DFT results

r2SCAN+U run on Ba3Sn2VO9 (space group C2/m) finished: magnitude of the spin contribution to the vanadium magnetic moment in the presence of SOC = 0.81 μ_B
r2SCAN run on Sr3Mg5Zn6 (space group Immm, No. 71) finished: computed Eg = 0.00 eV